- wurtzite gallium(III) nitride (P63mc, #186), Se_N center, q = +1, w/o free-carrier scattering, directional avg.: HSE06 (partly with r2SCAN force constants) + T-matrix and Boltzmann transport (remark: the same calculation in r2SCAN missed its lab check on dopants that give free carriers; the defect's scattering is probably a little low) lattice thermal conductivity at 300 K (1e17 defects/cm³) 238 W/(m K), lattice thermal conductivity at 300 K (1e18 defects/cm³) 234 W/(m K), lattice thermal conductivity at 300 K (1e19 defects/cm³) 206 W/(m K), lattice thermal conductivity at 300 K (1e20 defects/cm³) 123 W/(m K), lattice thermal conductivity at 300 K (1e21 defects/cm³) 48.5 W/(m K)